First-principles data

We ran PET-OMAD-S (machine-learned potential) on Ba3Mg2Cu2As4 (No. 164) and found that its volume is 25.2 Å³ per atom.

We ran HSE06 on InGa2Al3As6 (No. 156) (-1.6% uniaxial strain parallel to [11-20]) and found that its volume is 23.4 Å³ per atom.

When ordered W1.5Mo0.5CuAl5 (No. 123) (-0.5% biaxial strain parallel to (001)) is calculated with HSE06 (remark: doubtful: the average over energy may be far from the value at the Fermi level itself, and can even change the other way), the DOS within ~0.4 eV of EF is 0.076 states/eV per atom.

When ordered La2GeS0.5Se0.5 (No. 65) (P = 0.5 GPa) is calculated with PBEsol, the volume is 27.4 Å³ per atom.

When ordered Hf0.75Zr0.25O2 (No. 9) is calculated with r2SCAN, the volume is 9.9 Å³ per atom.

When Sc5Co4Pb (No. 123) is calculated with mBEEF, the net spin moment is 0.13 μ_B/atom.

When ZrTaSnS6 (No. 8) is calculated with PET-MAD-S 1.6 (machine-learned potential) (remark: doubtful: it includes the strain energy of another functional's geometry), the E_f is -1.16 eV per atom.

We ran BLYP on magnesium orthosilicate (No. 164) and found that its theoretical energy band gap is 4.95 eV. In the lab, Mg2SiO4 (forsterite, Pnma) shows a band gap of 8.4 eV (single crystal).

When RhAgCuAl5 (No. 156) is calculated with MACE-MPA-0 (machine-learned potential) (remark: without LO-TO splitting), the highest Γ-point phonon frequency is 318 1/cm.

When Sr2NiAuAl4 (No. 38) (-1% biaxial strain parallel to (001)) is calculated with MACE-MPA-0 (machine-learned potential), the volume is 21.7 Å³ per atom.

When MgCu2SiSe4 (No. 121) is calculated with r2SCAN0, the theoretical Eg^dir is 3.044 eV.

When ordered Zn0.5Cd0.5S0.5Se0.25Te0.25 (No. 5) is calculated with r2SCAN, the volume is 25.3 Å³ per atom.

When TiHf2TaSi4 (No. 47) is calculated with PBEsol, the E_f is -0.49 eV per atom.

We ran HSE06 on AuAgCl6 (No. 149) (P = 1 GPa) and found that its theoretical energy band gap is 1.13 eV.

When ordered Ga0.2Al0.8Sb0.4As0.6 (No. 119) is calculated with PBEsol+D3(BJ), the me* is 0.16 m0.

We ran HSE06@PBE on ordered AlSe0.5S0.5 (No. 160) and found that its theoretical energy band gap is 2.05 eV.